compound	space group	system	theory	remark	highest zone-center phonon [cm⁻¹]
monoclinic Na2Ga2SSe3	C2, No. 5	-	SevenNet-0 (machine-learned potential)	without LO-TO splitting	311
trigonal ZrPt2S2Te4	P3m1, No. 156	0.5 GPa	r²SCAN+rVV10	without LO-TO splitting	300
trigonal Hf2SnSSe5	P3m1, No. 156	[11-20] axis strained uniaxially by +1.6%	rVV10	without LO-TO splitting	276
MoSi2-type Au2Al	-	[110] axis strained uniaxially by +1.6%	EAM (force field)	without LO-TO splitting	229
CuNiSb	P4/nmm	-	DFT-PBEsol	without LO-TO splitting	231
trigonal InB3P3As	P3m1, No. 156	-	PET-MAD-S 1.6 (machine-learned potential)	without LO-TO splitting	785
SrTiF6	Fm-3m	-	PET-MAD-S 1.6 (machine-learned potential)	without LO-TO splitting	634
NbAuLi	Cmme	-	DFT-PBEsol	without LO-TO splitting	363